Calculated properties

* Bi_Pd in a-Pd78Cu6Si16, averaged over sites: r²SCAN (remark: a learned potential made the glass) QB(Bi) 0.65 e, Bader region volume of the Bi atom 19.0 Å3, on-site magnetic moment of Bi 0.0 μ_B, d_min(Bi–X), X = any neighbouring atom 2.69 Å
* Al (space group Fm-3m), Bi on Al's site at the coherent twin boundary on (111): r2SCAN (VASP) Bader charge on Bi at the site closest to the fault plane -1.1 e, closest bismuth–aluminum contact at the position nearest the plane of the fault 2.937 Å, off-site shift Δr(Bi) at the site closest to the fault 0.00 Å, Bader charge of Bi far from the fault -1.1 e, shortest nearest-neighbour distance d(Bi–Al) at a site remote from the fault 2.937 Å, distance of the Bi atom from its ideal site in the bulk-like region far from the fault 0.00 Å